Simulation summary

bond cleavage in MoF6* forming MoF5* + F* on Si-terminated tetragonal MoSi2(112) after preadsorption of 9.7 F atoms nm⁻² (surface cell area 1.24 nm²) was studied in harmonic transition-state theory on RPBE//rev-vdW-DF2 (remark: the surface itself rearranges; the layer rearranges into a higher form than its reference, and a lower one may exist; an adsorbed state may be short-lived; it may split as it lands; the barrier may be too high, as the path starts above the reactants' lowest state; may include a further rebuilding of the surface), where its log₁₀(k_−1/s⁻¹), reverse step, per site with θ = 1 for each reacting adsorbate, T = 300 °C equals 13.1.

Within harmonic transition-state theory on RPBE//rev-vdW-DF2, WOI4(a) → WI4(a) + O(a) on the W(110) facet (remark: no saddle, as the path falls straight to the products; a reactant or product has no intact minimum; further bonds break past the saddle) is found to have a log₁₀(k_−1/s⁻¹), reverse step, per site with θ = 1 for each reacting adsorbate, T = 300 °C of 6.0.

Within harmonic transition-state theory on RPBE//rev-vdW-DF2, the reaction Si2* → 2 Si* on Ni/Si-terminated NiSi(111) (remark: the barrier may be far too high, as the path may not begin at the reactant's lowest pose) is found to have a log₁₀(k_−1/s⁻¹), reverse step, per site with θ = 1 for each reacting adsorbate, T = 300 °C of 2.4.

Within harmonic transition-state theory on r2SCAN+rVV10//rev-vdW-DF2, the reaction Ru(Me-amd)(CO)* → Ru(Me-amd)* + CO* on Ru(10-11) (Me-amd: N,N'-dimethylacetamidinate) (remark: the same calculation in rev-vdW-DF2 missed its lab check on barriers) is found to have a log₁₀(k_−1/s⁻¹), reverse step, per site with θ = 1 for each reacting adsorbate, T = 300 °C of 7.7.

Within harmonic transition-state theory on RPBE//rev-vdW-DF2, Mo(HF)NF2* → MoNF2* + HF* on the Mo/N-terminated β-Mo2N(001) surface (remark: a lower minimum than the products' lies just after the saddle) is found to have a log₁₀(k_−1/s⁻¹), reverse step, per site with θ = 1 for each reacting adsorbate, T = 300 °C of 12.1.

Within harmonic transition-state theory on rev-vdW-DF2, the reaction Si2H6* → SiH3SiH2* + H* on Si-terminated TiSi(210) (axes b < c < a) (remark: this method missed its lab check on barriers; the barrier may be far too high, as the path may not begin at the reactant's lowest pose) is found to have a log₁₀(k_−1/s⁻¹), reverse step, per site with θ = 1 for each reacting adsorbate, T = 300 °C of 7.1 and a log10 of the reaction probability per gas-surface collision at 300 °C of 0.0.

Within harmonic transition-state theory on rev-vdW-DF2, H transfer to the surface, BH2OC(CF3)(CHC(CF3)(O))* → BHOC(CF3)(CHC(CF3)(O))* + H*, on Ir(211) (remark: this method missed its lab check on barriers; the barrier may be far too high, as the path may not begin at the reactant's lowest pose) is found to have a log₁₀(k_−1/s⁻¹), reverse step, per site with θ = 1 for each reacting adsorbate, T = 300 °C of 3.0 and a log10 of the reaction probability per gas-surface collision at 300 °C of 0.0.

Within harmonic transition-state theory on optB88-vdW//rev-vdW-DF2, CuCl* + Si* → Cu* + SiCl* on Cu(111) (remark: the same calculation in rev-vdW-DF2 missed its lab check on barriers; the saddle is only one stage's, and another may be higher; DFT didn't follow the whole path) is found to have a log₁₀(k_−1/s⁻¹), reverse step, per site with θ = 1 for each reacting adsorbate, T = 300 °C of 11.4.

the step Al(acac)(CH3)2_ads → Al(CH3)2_ads + acac_ads on the Al/Co-terminated CoAl(110) slab (acac: acetylacetonate) was studied in harmonic transition-state theory on RPBE//rev-vdW-DF2 (remark: the program warned about an electronic state; only an estimate, as no saddle converged), where its log₁₀(k_−1/s⁻¹), reverse step, per site with θ = 1 for each reacting adsorbate, T = 300 °C equals 7.1 and its log10 of the reaction probability per gas-surface collision at 300 °C equals -19.2.

Within harmonic transition-state theory on r2SCAN+rVV10//rev-vdW-DF2, Al-to-Ti transfer of CH3CH(CH2)CH3 on Al-terminated Al3Ti(110) (Al(CH3CH(CH2)CH3)3Br* + TiBr3* → Al(CH3CH(CH2)CH3)2Br* + Ti(CH3CH(CH2)CH3)Br3*) (remark: the same calculation in rev-vdW-DF2 missed its lab check on barriers; may include the slab's own magnetism) is found to have a log₁₀(k_−1/s⁻¹), reverse step, per site with θ = 1 for each reacting adsorbate, T = 300 °C of 2.9.

the surface reaction SiI2OCH(CH3)2(ad) → CH3CH(CH3)O(ad) + SiI2(ad) on Si-terminated TiSi2(021) (C49 phase, axis order a < c < b) was studied in harmonic transition-state theory on rev-vdW-DF2 (remark: this method missed its lab check on barriers; an adsorbate has partly split), where its log₁₀(k_−1/s⁻¹), reverse step, per site with θ = 1 for each reacting adsorbate, T = 300 °C equals 4.7.

Within harmonic transition-state theory on RPBE//rev-vdW-DF2, the reaction of adsorbed HI with adsorbed O to form adsorbed OH and adsorbed I on rhodium (111) is found to have a log₁₀(k_−1/s⁻¹), reverse step, per site with θ = 1 for each reacting adsorbate, T = 300 °C of -0.4.